First-principles data

[r2SCAN] Rb2CaCl2Br2 (space group I4/mmm, tetragonal) (remark: without LO-TO splitting): top zone-centre optical mode = 298 cm⁻¹